{"formula": "LiAlSi", "sg": "F-43m", "case": "neutral Si-on-Al antisite, 48-atom cell, from the pure elements", "xc": "r2SCAN+rVV10", "defect formation enthalpy ΔHf [eV]": 1.31}
{"formula": "NbReS4", "sg": "P-1", "xc": "PET-OMAD-S (machine-learned potential)", "remark": "doubtful: it includes the strain energy of another functional's geometry", "formation energy per atom [eV atom⁻¹]": -0.83}
{"formula": "MnFe2Co9", "sg": "P4/mmm", "xc": "r2SCAN+rVV10", "remark": "doubtful: it includes the strain energy of another functional's geometry", "formation energy per atom [eV atom⁻¹]": -0.01}
{"formula": "Li3BrI2", "sg": "Imm2", "xc": "DFT (PBEsol)", "modulus of rigidity (Hill average) [GPa]": 5.30, "VRH Young's modulus [GPa]": 14.43, "Poisson's ratio (Voigt–Reuss–Hill average)": 0.362, "polycrystalline longitudinal sound velocity [km s⁻¹]": 2.701, "S-wave velocity of the polycrystalline material [km s⁻¹]": 1.254}
{"formula": "SrPb3Te4", "sg": "Cmmm", "case": "neutral Te vacancy (next to 5 Pb and 1 Sr), 32-atom cell", "xc": "DFT (PBEsol)", "computed maximum bandgap in the neighbourhood of the Fermi energy [eV]": 0.456, "computed energy gap between occupied and unoccupied states [eV]": 0.456}
{"formula": "CaGa4", "sg": "C2/m", "case": "(010) facet, 12.1 Å thick film", "xc": "hybrid DFT (HSE06)", "vacuum work function [eV]": 3.89}
{"formula": "YbCoIn5", "sg": "P4/mmm", "case": "In-site Pb (12-fold site), 1 in every 20 substituted", "xc": "DFT (r2SCAN)", "a [Å]": 4.542, "lattice parameter c [Å]": 7.495, "⟨d⟩ from the doped site to its 12 NNs [Å]": 3.253, "per-atom volume change ΔV/V0 [%]": 0.849}
{"formula": "CaZn2GaSi", "sg": "I-4m2", "case": "Pb substituting for Ga, 1 in 5", "xc": "DFT (r2SCAN)", "a [Å]": 4.120, "lattice parameter c [Å]": 11.12, "⟨d⟩ from the doped site to its 8 NNs [Å]": 2.878, "per-atom volume change ΔV/V0 [%]": 3.743}
{"formula": "Ca2Y4Au4ZnAgIn6", "sg": "Imm2", "xc": "DFT (r2SCAN)", "DOS within ~0.4 eV of EF [states/eV per atom]": 0.349, "excess enthalpy over a mechanical mixture of Imm2 CaY2Au2AgIn3 and Imm2 CaY2Au2ZnIn3 [meV per atom]": -0.460}
{"formula": "V6WMo", "sg": "P4/mmm", "case": "neutral vanadium vacancy (site 2 of 3), supercell of 32 atoms", "xc": "r2SCAN+SOC", "DOS within ~0.4 eV of EF [states/eV per atom]": 1.311}
{"formula": "LaNi4In6", "sg": "I-42m", "case": "(001) facet, 9.5 Å thick film", "xc": "hybrid DFT (HSE06)", "remark": "doubtful: it includes the strain energy of another functional's geometry", "surface energy γ [J/m2]": 1.33}
{"formula": "FeCo2NiSe6", "sg": "R3", "xc": "DFT (r2SCAN)", "DOS within ~0.4 eV of EF [states/eV per atom]": 0.547}
{"formula": "Ga2AlP2Sb", "sg": "Cm", "case": "(010) facet, 8.0 Å thick film", "xc": "N12-SX", "computed band gap [eV]": 1.73}
{"formula": "CaMg2PAs", "sg": "P3m1", "case": "neutral As self-interstitial, supercell of 30 atoms", "xc": "DFT-LDA", "remark": "doubtful", "net μ_spin per cell [μB]": 0.421, "largest atomic spin magnetic moment [μB]": 0.121}
{"formula": "Mn2Zn5Ga", "sg": "Pbam", "case": "neutral interstitial H atom, supercell of 32 atoms", "xc": "DFT (r2SCAN)", "maximum change in position of a host atom [Å]": 0.135}
{"formula": "TiV2", "sg": "P63/mmc", "case": "(10-10) surface, 4.3 Å film", "xc": "hybrid DFT (HSE06)", "remark": "doubtful: it includes the strain energy of another functional's geometry", "surface energy γ [J/m2]": 2.14}
{"formula": "PdPtGe", "sg": "P63mc", "case": "(10-10) surface, 10.6 Å film", "xc": "DFT (r2SCAN)", "surface energy γ [J/m2]": 1.73}
{"formula": "tungsten ditelluride", "sg": "P-6m2", "case": "two-dimensional crystal, 3-layer", "xc": "r2SCAN+rVV10", "average nearest-neighbor distance [Å]": 2.722, "thickness between the outermost atoms [Å]": 18.55, "mean interlayer spacing ⟨d⟩ [Å]": 7.473}
{"formula": "VMo4Ge3", "sg": "C2/c", "xc": "DFT (r2SCAN)", "a [Å]": 10.96, "b [Å]": 9.815, "lattice parameter c [Å]": 4.882}
{"formula": "CrIr", "sg": "P4/mmm", "case": "(101) facet, 10.7 Å thick film", "xc": "WC", "remark": "doubtful", "computed band gap [eV]": 0.00}
{"formula": "SnGe5Se5Te", "sg": "P3m1", "xc": "AM05", "computed maximum bandgap in the neighbourhood of the Fermi energy [eV]": 0.302, "computed energy gap between occupied and unoccupied states [eV]": 0.302}
{"formula": "Au2Ag8In", "sg": "C2/m", "case": "(110) facet, 7.9 Å thick film", "xc": "DFT (r2SCAN)", "average nearest-neighbor distance [Å]": 2.814, "distance between the top and bottom atomic planes of the slab [Å]": 7.232, "separation of the closest pair of atoms [Å]": 2.756}
{"formula": "Mg5Zn", "sg": "P-6m2", "xc": "hybrid DFT (HSE06)", "computed band gap [eV]": 0.00}
{"formula": "Y2Cu4AlGe3", "sg": "P-4m2", "case": "Al-site Zn, 1 in every 4 substituted", "xc": "vdW-DF", "DOS within ~0.4 eV of EF [states/eV per atom]": 0.334}